First-principles data

| crystal | space group | functional | B_0 [GPa] |
|---|---|---|---|
| Sc3NiAu2 | P4/mmm | PET-OMat-S (machine-learned potential) | 104 |
| Ba2SrPbTe3S | No. 6 | PBEsol | 34 |
| TaCo2As2 | No. 164 | HSE06 | 201 |
| AlBiS2 | No. 13 | PET-OMat-S (machine-learned potential) | 69 |
| HfAuSn | No. 216 | LDA | 137 |
| ZrWS2Te2 | No. 156 | rVV10 | 39 |
| Al2TaNbO8 | No. 44 | PBEsol0+SOC | 246 |
| TlKHgTe | No. 216 | PET-OMat-S (machine-learned potential) | 17 |
| Sc3In2GaN6 | No. 156 | optPBE-vdW | 132 |
| Sr2Pd | No. 140 | PBEsol | 30 |
| Hf4CO | No. 10 | r²SCAN | 172 |
| La3HF2Cl6 | No. 8 | SevenNet-l3i5+D3(BJ) (machine-learned potential) | 31 |
| CoPdNi4 | No. 65 | EAM (force field) | 169 |
| ScSbSe3 | No. 11 | PBEsol | 28 |
| Zr2RhZn | No. 225 | HSE06 | 142 |
| Mn2FeCoAl8 | No. 139 | PBEsol | 148 |